Simulation summary

[transition-state theory on HSE06-D3(BJ)//r2SCAN+rVV10] p(2×2) asymmetric-dimer structure of clean Si(100), reaction Si2H6 → SiH2(SiH3)* + H*, 1.18 nm² cell, gas at 10 Pa (remark: r2SCAN+rVV10 missed its lab check on sticking probabilities; a lower path may exist): Arrhenius activation energy at 250 °C, relative to the adsorbed state = 0.16 eV, log10 k_fwd (k_fwd in s⁻¹, adsorbed reactant) at 250 °C = 9.8, lg(k_rev/s⁻¹), T = 250 °C = -3.7, log10 of the gross forward rate per site in s⁻¹ at 250 °C, not corrected for the reverse reaction = 4.4
[r2SCAN + T-matrix and Boltzmann transport] Ga1 In1 O4 Zn1 (R3m, No. 160), Ca substituting for Ga, ordered model, charge -1, no free-carrier scattering, 1e20 defects/cm³, averaged over directions (remark: this method missed its lab check on dopants that give free carriers; the defect's scattering is probably a little low; the real, disordered material conducts heat much less well): phonon thermal conductivity at 300 K with defect-induced force-constant changes but no mass difference = 21.7 W/mK
[harmonic transition-state theory on optB88-vdW//rev-vdW-DF2] reaction Rh(CH2CHCHCH2)(Cp)* + O* → Rh(cyclo[CCHCHCHCH])(CH2CHCHCH2)* + OH* on Rh(211) (remark: the same calculation in rev-vdW-DF2 missed its lab check on barriers; DFT didn't follow the whole path): lg(kf/s⁻¹) at 200 °C, site-normalised, unit coverages = -3.8, lg(kf/s⁻¹) at 300 °C, site-normalised, unit coverages = -0.8, lg(kf/s⁻¹) at 400 °C, site-normalised, unit coverages = 1.2, 300 °C reverse rate constant per site at unit coverages, log10(k/s⁻¹) = -9.3
[PBEsol + Boltzmann transport with a constant mean free path] As1 B2 Ir5 Mg2 (P4/mbm, No. 127), r2SCAN structure (remark: the same calculation in r2SCAN missed its lab check; may not be converged; so anisotropic that a polycrystal's value can lie far from the mean): ordinary RH at 295 K (H ∥ a, low-field limit, negative if electron-like) = 1.84 ×10⁻¹⁰ m³/C, low-field ordinary Hall coefficient RH at 295 K for B ∥ c = -4.66 ×10⁻¹⁰ m³/C, orientation-averaged normal Hall coefficient at 295 K (low field, negative for n-type conduction) = -0.329 ×10⁻¹⁰ m³/C
[detailed balance with unit sticking on r2SCAN+rVV10//rev-vdW-DF2] TiBr4 adsorbed on Si-terminated TiSi(210) (axes b < c < a) (remark: the same calculation in rev-vdW-DF2 missed its lab check on binding energies): lg(k_des/s⁻¹) at T = 200 °C = -8.5, lg(k_des/s⁻¹) at T = 300 °C = -4.0, lg(k_des/s⁻¹) at T = 400 °C = -0.9
[optB88-vdW//rev-vdW-DF2] Si adatom on Mo(110) already carrying 12.5 C atoms/nm², 1.12 nm² cell (remark: the same calculation in rev-vdW-DF2 missed its lab check on clean surfaces; the surface itself rearranges; the layer rearranges into a lower form than its reference; the layer has a lower arrangement that the search missed; may include a further rebuilding of the surface): energy of formation from SiH4(g) and H2(g) = -1.72 eV, adsorption energy difference from the bare surface (positive if weaker) = -0.67 eV
[transition-state theory on r2SCAN-D4//PBE0-D3(BJ)] gas-phase reaction SiMe3(NHSiMe3) + HF → SiMe2F(NHSiMe3) + CH4 (remark: not checked against measurements; the barrier from the reactants' complex may be much higher): log10(k_obs/s⁻¹) under pseudo-first-order conditions, 100 Pa co-reactant, 200 °C = -9.6, log10(k_obs/s⁻¹) under pseudo-first-order conditions, 100 Pa co-reactant, 300 °C = -7.6, log10(k_obs/s⁻¹) under pseudo-first-order conditions, 100 Pa co-reactant, 400 °C = -6.1
[ωB97M-V without VV10//ωB97X-D3(BJ)] gaseous Mg(vinyl)2, name: divinylmagnesium (remark: not checked against measurements): rotationally averaged electronic polarisability in the static limit = 11.6 Å^3
[r2SCAN+rVV10//rev-vdW-DF2] Al12 Mo1 (Im-3, No. 204) (remark: not checked against measurements): formation free energy at 200 °C including harmonic vibrational contributions = -0.097 eV per atom, formation free energy at 300 °C including harmonic vibrational contributions = -0.094 eV per atom, formation free energy at 400 °C including harmonic vibrational contributions = -0.092 eV per atom
[PBEsol (partly with r2SCAN force constants) + T-matrix and Boltzmann transport] Mg1 O1, Sb substituting for Mg, charge +1, no free-carrier scattering, 1e20 defects/cm³ (remark: the same calculation in r2SCAN missed its lab check on dopants that give free carriers; the defect's scattering is probably a little low): κL at 200 K = 49.5 W/mK, κL at 400 K = 28.3 W/mK, κL at 600 K = 19.3 W/mK
[ωB97M-V/SMD//B3LYP-D4 with no outer waters] [Ge(HPO4)(OH)4]2- (solvent: water), trigonal bipyramidal, singlet, ligand bound by 1 phosphoryl O, protonated at phosphoryl O; ligand, in any protonation state: phosphate: Wiberg bond order from Ge to the ligand's phosphoryl O = 0.48, minimum germanium–hydroxide Wiberg bond index = 0.61, largest Ge–hydroxide Wiberg bond order = 0.72
[ωB97M-V//PBE0-D3(BJ)] gas-phase reaction AlCl2(NHiPr) → AlCl2 + NHiPr (remark: not checked against measurements): bond dissociation enthalpy, ΔH_298 = 426.7 kJ mol⁻¹, ΔG_rxn at 298 K and 1 bar = 370 kJ mol⁻¹, ΔG_rxn at 500 K and 1 bar = 328 kJ mol⁻¹, ΔG_rxn at 700 K and 1 bar = 288 kJ mol⁻¹